Calculations on the palladium interstitial (Pd_i) in 3R-molybdenum disulfide (optimal growth conditions for doping, Pd at -0.01 eV on a chemical-potential scale where the pure element is 0) with r²SCAN+rVV10 with HSE06 band edges (remark: a lower state may be missing; not checked against measurements) yield a charge-state 0 formation energy (EF at the VB maximum) of 1.36 eV and a ΔHf (EF = E_VBM + Eg/2) of 1.36 eV.
With r²SCAN ΔSCF on r²SCAN+rVV10 geometries, we obtain for an F atom (bonded to Ge of the surface) of reacted XeF2 (split into Xe (with no bond to the surface) and 2 × F (on Ge)) on (2×1)-reconstructed Ge(100) surface with one Ge–OH and one Ge–H per dimer, all Ge–OH on the same side of the row (θ = 0.78 nm⁻²) (remark: not checked against measurements; other products may be lower) a F 1s binding energy shift relative to F bonded to Xe in gas-phase XeF2 of -2.03 eV, a F 1s binding-energy shift excluding final-state relaxation, relative to F bound to Xe in gaseous XeF2 of -0.12 eV and a final-state term of ΔBE(F 1s) vs. gas-phase XeF2 (reference F bonded to Xe) of -1.91 eV.
Calculations on Si3Ge in the P-4m2 structure with 6.25% substitution of Ge by Mn (7.5×10²⁰ cm⁻³) (non-SOC calculation, ordered alloy host at its undoped r2SCAN lattice constants, periodic neutral impurity array) with HSE06 on r²SCAN geometries (remark: not checked against measurements; its carriers are neither clearly free nor bound; the valence band edge is ill-defined) yield a majority-spin VB edge shift (doped − undoped), lowest split level of -0.402 eV, a majority-spin spectral weight of the lowest VBM sublevel of 52 %, a doping-induced valence-band-edge shift ΔEv for the second-lowest split component (majority spin) of 0.820 eV and a majority-spin spectral weight of the second-lowest level of the split valence band edge of 44 %.
Calculations on Fe substituting for Nb at the unstable stacking fault for 1/2[1-11] slip on (110) in niobium (space group Im-3m, no. 229) with r²SCAN yield a Bader charge on Fe at the site closest to the fault plane of -0.75 e, a distance between iron and its closest atom, for Fe on the site nearest the fault plane of 2.663 angstrom, a Q_Bader(Fe), far from the fault of -0.74 e, a shortest bond length of Fe in the bulk-like region away from the fault of 2.792 angstrom and a relaxation volume Ω_rel in the bulk-like region distant from the fault of -6.7 Å^3.